Calculated properties

vdW-DF-cx run on cubic antiperovskite Ca3GeO [Pm-3m] (remark: doubtful: it includes the strain energy of another functional's geometry) finished: ΔE_f = -1.82 eV/atom
WC run on SrMgPF [P4/nmm] finished: ΔE_f = -2.08 eV/atom